Simulation summary

compound; case; functional; remark; core-level Zr 3d5/2 binding energy (from the vacuum level of the adsorbate-free surface, calibrated to one measured line) [eV]
hydroxylated monoclinic ZrO2(-111), with 4.5 bridging OH per nm²; "surface Zr atom (bonded to 6 O, and to C of the adsorbate; 1.6 Å below the adsorbate-free surface's top heavy atom) beside intact adsorbed Ru(EtCp)2, coverage 0.75 per nm²"; PBEsol ΔSCF on r²SCAN+rVV10 geometries; "its lab check passed, but had no case like this; its calibration, in a metal, may not carry over; less sure for a transition metal in a compound"; 185.56